First-principles data

compound	space group	case	theory	remark	result	measured
SrNi2C2	Cmmm	-	DFT (r2SCAN)	-	formation energy 0.0 eV per atom	-
W3Ni	P-1	-	DFT (r2SCAN)	-	volume 15 Å³ per atom	-
Sc2Fe3Si3	P4/nmm	-	DFT (r2SCAN)	-	density 4.88 g/cm³; energy above competing phases 91 meV/atom; cohesive energy 5.00 eV/atom; states at Fermi level 0.48 per eV per atom	-
Hf2Mn3Al	R-3m	(10-14) surface	DFT (r2SCAN)	-	surface energy 2.1 J/m²	-
BaNi2TiO6	Cm	-	r2SCAN+U	-	net magnetic moment 0.0 μB per atom	-
BiMnO3	P63cm	-	r2SCAN+rVV10	the magnetic order is undecided	largest atomic moment 3.18 μB; magnetisation 0.23 T; lead of parallel spins over the best other order -32 meV per magnetic atom	BiMnO3 (monoclinic perovskite, C2): ordered moment 3.2 μB (for Mn, 20 K, neutron powder diffraction); BiMnO3 (monoclinic perovskite, C2/c): saturation moment per atom 0.72 μB
sodium beryllate	P2_1/c	(011) surface	DFT (r2SCAN)	-	surface energy 0.7 J/m²	-
Mg2Fe2Se5	P2/c	-	r2SCAN+rVV10	-	largest atomic moment 3.21 μB; magnetisation 0.00 T; size of the spin polarisation at Fermi level 0.00 %; lead of parallel spins over the best other order -381 meV per magnetic atom	-
SrMnO2(SO4)	P21/c	-	r2SCAN+U	-	formation energy -2.2 eV per atom	-
Gd3Ni2Pb	P-3m1	-	DFT (r2SCAN)	the magnetic order is undecided	net magnetic moment 3.6 μB per atom	-
Ti2VO6	P2_1/c	-	r2SCAN+U	-	volume 10 Å³ per atom	-
GaAlB2O6	C2/c	-	DFT (r2SCAN)	-	density 4.59 g/cm³; energy above competing phases 50 meV/atom; cohesive energy 6.19 eV/atom	-
Cu3Ta7O19	P63/m	-	DFT (r2SCAN)	-	density 8.61 g/cm³; energy above competing phases 20 meV/atom; cohesive energy 6.86 eV/atom	-
CuMgMnPtSe4	P3m1	-	r2SCAN+rVV10	-	density 6.94 g/cm³; energy above competing phases 132 meV/atom; cohesive energy 3.93 eV/atom; states at Fermi level 0.23 per eV per atom	-
LiScRhSb	F-43m	-	AFQMC on cohesion (against r2SCAN)	-	correction by AFQMC to the cohesive energy 0.17 eV per atom	-
Mn3PdGa8	P4/mmm	-	DFT (r2SCAN)	-	largest atomic moment 3.13 μB; magnetisation 0.09 T; size of the spin polarisation at Fermi level 20 %; lead of parallel spins over the best other order -141 meV per magnetic atom	-
Mn3FeGe3	C2/m	-	DFT (r2SCAN)	-	largest atomic moment 3.47 μB; magnetisation 1.27 T; size of the spin polarisation at Fermi level 0.00 %; lead of parallel spins over the best other order 8 meV per magnetic atom	-
Ni2ZnAs2	P-6m2	-	r2SCAN+rVV10	-	density 7.67 g/cm³; energy above competing phases 58 meV/atom; cohesive energy 3.75 eV/atom; states at Fermi level 0.52 per eV per atom	-
KCuNiF6	P4/nmm	(111) surface	r2SCAN+U	may be polar	surface energy 0.6 J/m²	-
ScFe3Rh4	Im-3m	-	DFT (r2SCAN)	-	largest atomic moment 3.44 μB; magnetisation 1.36 T; size of the spin polarisation at Fermi level 71 %; lead of parallel spins over the best other order 36 meV per magnetic atom	-
Cu2Mn3Se4	P-43m	-	DFT (r2SCAN)	-	net magnetic moment 0.0 μB per atom	-
TiO2	C2/c	-	DFT (r2SCAN)	-	density 2.74 g/cm³; energy above competing phases 128 meV/atom; cohesive energy 6.65 eV/atom	TiO2 (rutile, P42/mnm): density 4.23 g/cm³, cohesive energy 6.6 eV per atom
VWSiO5	C2/c	-	hybrid DFT (HSE06)	-	formation energy -2.4 eV per atom	-
Y2Zn6Ge3	P-62m	-	DFT (r2SCAN)	-	density 6.68 g/cm³; cohesive energy 3.05 eV/atom; states at Fermi level 0.151 per eV per atom	-